Computed values

Crystal & Symmetry & Method & Remark & Density of states within about 0.4 eV of the Fermi level [states/eV per atom] \\
\hline
Ba$_2$LaCu$_2$TaO$_8$ & P4/mmm & SCAN & doubtful & 0.132 \\